DFT results

Task: estimate the r2SCAN result for orthorhombic La2Ni5Si4 (Fmmm, #69).
Answer: resistivity times mean free path along worst axis 15.6 ×10⁻¹⁶ Ω m²

Task: estimate the r2SCAN+rVV10 result for cubic sodium selenoantimonate (I-43m, #217).
Answer: bulk over shear modulus 3.75, longitudinal sound speed 2.82 km/s, transverse sound speed 1.25 km/s, mean sound speed 1.41 km/s, Debye temperature 143 K and minimum lattice thermal conductivity 0.34 W/(m K)